First-principles data

Co at the (10-13)[1-210] symmetric tilt grain boundary in hcp Ru, substituting for Ru 3.6 Å from the boundary plane, one solute atom per 0.67 nm²; r²SCAN (remark: this method missed its lab check); E_seg relative to a substitutional site in bulk Ru (negative if bound): -0.01 eV
Ti at the coincidence interface of Ru(0001) with Si-terminated 3C-SiC(111), one solute atom per 0.76 nm², matched at 4:3 surface cells, rotated by 30°, SiC strained by 1.4% and 1.4%; RPBE (remark: not checked against measurements; an idealized interface, with no sites tried inside the SiC); lowest segregation energy, referenced to a substitutional site in bulk Ru (negative values favour segregation): -0.89 eV
Si at the Ru(0001)/TiN(111) coincidence interface with N-terminated TiN, solute on the most compressed Ru site, one per 1.01 nm², 16:13 cell match, 13.9° rotation, TiN strain 0.3% and 0.3%; r²SCAN (remark: not checked against measurements; an idealized interface, with no sites tried inside the TiN); E_seg relative to a substitutional site in bulk Ru (negative if bound): 0.10 eV
P-segregated Ru(0001)/α-quartz SiO2(0001) coincidence interface, O-terminated, Γ = 1/0.82 atoms/nm², 13:4 interface supercell, twisted by 13.9°, SiO2 lattice strained -0.9% and -0.9%; GGA-PBEsol (remark: not checked against measurements; an idealized interface, with no sites tried inside the SiO2); lowest segregation energy, referenced to a substitutional site in bulk Ru (negative values favour segregation): -1.86 eV
W at the Ru(0001)/N-terminated WC-type TaN(0001) coincidence interface, Γ = 1/1.01 atoms/nm², 16:13 interface supercell, twisted by 13.9°, TaN lattice strained 2.2% and 2.2%; r²SCAN (remark: not checked against measurements; an idealized interface, with no sites tried inside the TaN); lowest segregation energy, referenced to a substitutional site in bulk Ru (negative values favour segregation): -0.70 eV
silicon at the coincidence-lattice interface between Ru(0001) and the N-terminated (000-1) face of wurtzite-structure AlN, Γ = 1/0.76 atoms/nm², 4:3 interface supercell, twisted by 30°, AlN lattice strained 0.5% and 0.5%; r²SCAN (remark: not checked against measurements; an idealized interface, with no sites tried inside the AlN); lowest segregation energy, referenced to a substitutional site in bulk Ru (negative values favour segregation): -0.83 eV
Ni at the coincidence interface of Ru(0001) with β-Si3N4(0001), substituting for Ru 1.2 Å from the interface plane, one solute atom per 1.58 nm², matched at 25:3 surface cells, rotated by 30°, Si3N4 strained by 2.6% and 2.6%; r²SCAN (remark: not checked against measurements; an idealized interface, with no sites tried inside the Si3N4); E_seg relative to a substitutional site in bulk Ru (negative if bound): -0.92 eV
Ti impurity at the coincidence-matched Ru(0001)/Ta(110) (bcc) heterointerface, substituting on the most compressed Ru site, one solute atom per 0.76 nm², matched at 6:5 surface cells, rotated by 19.5°, Ta strained by 0.2% and -1.8%; r²SCAN (remark: not checked against measurements; an idealized interface, with no sites tried inside the Ta); E_seg relative to a substitutional site in bulk Ru (negative if bound): 0.03 eV